{"formula": "trigonal Te", "sg": "P3121", "case": "interstitial N", "xc": "HSE", "d_min(N–Te), q = 0 [Å]": 2.00, "d_min(N–Te), q = -1 [Å]": 1.94}